a free-standing (101) slab of tetragonal (P42/nmc) ZrO$_{2}$ with 6 cation layers (indexed on a 3.6 × 3.6 × 5.2 Å cell, with 2 H2O taken up on each face, doped with 1 Si for Zr per 45 Å² cell, dopants in the middle layers) was studied in one-shot HSE06 on r2SCAN+rVV10 orbitals and geometries (remark: not checked against measurements; sensitive to the arrangement of H; the k-mesh can miss a band edge), where its ionisation potential averaged over the two faces equals 7.60 eV, its EA (average of both surfaces) equals 1.76 eV and its computed bandgap energy (counting any surface states) equals 5.8 eV.

the cleavage of SiH$_{3}$Cl* into SiH$_{2}$Cl* and H* on the (100) face of Co/Si-terminated CoSi predosed with 1.3 iPr-amd per square nanometre (1.56 nm² cell, iPr-amd: N,N'-diisopropylacetamidinate) was studied in optB88-vdW//rev-vdW-DF2 (remark: the same calculation in rev-vdW-DF2 missed its lab check on clean surfaces' barriers; the clean surface's value is doubtful; the clean surface's cell may differ in width), where its change in apparent activation energy relative to the clean surface, both measured from the gas phase equals -0.21 eV.

Within ωB97M-V//ωB97X-D3(BJ), the gas-phase dissociative electron attachment e⁻ + LaCl3(CO) → LaCl2(CO)⁻ + Cl (remark: not checked against measurements) is found to have a thermodynamic threshold energy at 0 K of 3.86 eV.

The reaction Ge-Ge + H2O → Ge-OH + H-Ge of one molecule with one Ge-Ge bond in GeSe glass (breaking one 2.65 Å bond picked to give a low-energy transition state, where the target Ge bonds to 2 Se and 2 Ge and the outgoing Ge to 2 Se and 2 Ge, making angles of 99°, 108° and 140° with the bond being broken) was studied in r2SCAN+rVV10 (remark: a learned potential made the glass), where its ZPE correction to the energy of the unreacted molecule next to the bond (relative to the free gas and bare glass) equals 0.06 eV and its ZPVE contribution to the reaction energy ΔE$_{r}$ (w.r.t. the gas-phase reactant and guest-free glass) equals -0.04 eV.

Within DD-r2SCAN, In substituting for Ga adjacent to Zn substituting for Ga (In$_\text{Ga}$–Zn$_\text{Ga}$) in hexagonal gallium(III) nitride (total magnetization (μB): 1 for q = 0, 0 for q = -1) (remark: from an extrapolated curve; such barriers missed their lab check, and real ones can be far lower) is found to have a classical h⁺ capture barrier (CCD curve crossing, q$_{initial}$ = -1) of 0.08 eV and an activation barrier for capture of a hole at charge -1, Marcus model of 0.01 eV.

gaseous Y(SMe)3 (name: tris(methanethiolato)yttrium) was studied in binary-encounter-Bethe (BEB) theory on G0W0 levels//ωB97X-D3(BJ) (remark: not checked against measurements), where its k$_{iz}$ (Maxwellian, T$_{e}$ = 2 eV) equals 1.5e-15 m³/s, its k$_{iz}$ (Maxwellian, T$_{e}$ = 3 eV) equals 9.9e-15 m³/s, its k$_{iz}$ (Maxwellian, T$_{e}$ = 5 eV) equals 5.3e-14 m³/s and its k$_{iz}$ (Maxwellian, T$_{e}$ = 10 eV) equals 2.3e-13 m³/s.

Within r2SCAN+rVV10, the reaction O-H* + V(NMe2)4 → O-V(NMe2)3* + HNMe2 (first ligand exchange) on hydroxylated monoclinic HfO$_{2}$($\bar{1}$11) surface with terminal and bridging OH densities of 2.3 and 2.3 nm⁻², respectively (cell cross-section 1.31 nm² parallel to the surface) is found to have a transition-state interatomic distance of the H–N bond made in the reaction of 1.20 Å, a transition-state interatomic distance of the V–O bond made in the reaction of 2.99 Å, a d(O–H) at the TS (bond cleaved) of 1.30 Å, a d(V–N) at the TS (bond cleaved) of 2.01 Å and a lower-bound estimate of the transition structure's imaginary frequency of 537 cm⁻¹.

Within HISS, an O vacancy near the Al$_{2}$O$_{3}$/In-terminated InAs(001) interface (0.4 Å into the amorphous Al2O3 from interface 1, the upper cation-terminated (001) face of InAs against Al2O3, total charge 0, reaction: the O vacancy + H2 → 2 H on its cations) (remark: one path at one site in one model; the H2 is bound to the site; an end point may not be fully relaxed; may include a change elsewhere in the stack; the reactants have a lower arrangement; not checked against measurements) is found to have an energy of the reaction-path starting point relative to the neutral site and H$_{2}$ at infinite separation of 0.45 eV.